PET-OMat-S (machine-learned potential) gives AlBP2 [R3m] (at 3 GPa) an average volume per atom of 15.7 Å³/atom.
r2SCAN predicts that orthorhombic Ni-Cu-In-Sn compound Ni₂Cu₂In₃Sn [Pmm2] (at the lattice parameters of Au₂Cu₂In₃Sn) has a near-Fermi-level density of states (DOS, window half-width ≈ 0.2 eV) of 0.530 states/eV per atom.
HSE06@PBE gives monoclinic Cs₂Sn₄Cl₅Br₅ [Cm] (under uniaxial strain of +2.4% in the [100] direction) a theoretical direct band gap of 3.918 eV.
PBE gives tetragonal hafnium zirconium titanium sulfide (HfZr₂TiS₈) [P4̄m2] an average volume per atom of 20.1 Å³/atom.
LDA predicts that trigonal NbMoS₃Se [P3m1] (under uniaxial strain of +1% in the [11̄00] direction) has a theoretical bandgap energy of 0.00 eV.
PBEsol predicts that cubic PbZr₃O₄H₆ [Fm3̄m] (external pressure of 12 GPa) has an average volume per atom of 9.9 Å³/atom.
LAK gives monoclinic In₆PAs₅ [Pm] (strained +4.5% in shear between [001] and [100]) a theoretical direct band gap of 0.579 eV.
optB88-vdW gives tetragonal Ti-Nb-Cu compound TiNbCu₂ [P4mm] a near-Fermi-level density of states (DOS, window half-width ≈ 0.2 eV) of 0.586 states/eV per atom and an average electron speed at the Fermi level of 3.409 10⁵ m/s.
PBE gives a sheet of PbO (+1.5% uniaxial strain in its plane, at right angles to a shortest lattice vector) an ionization potential of 4.52 eV.
r2SCAN gives trigonal zinc cadmium selenide (ZnCdSe₂) [P3m1] ((0001) biaxial strain, ε∥ = +3.6%, ε⊥ = 0) an electron effective mass m* of 0.10 m0.
GFN1-xTB (tight binding) predicts that orthorhombic Ru-Pt compound Ru₁₁Pt [Pmm2] (under uniaxial strain of -0.75% in the [100] direction) has an energy relative to the unstrained structure of 0.754 meV/atom and a uniaxial stress σ (positive in tension) of -2.547 GPa.
PBEsol gives trigonal ReMoSSe₃ [P3m1] a magnetization M of 0.00 μB per atom.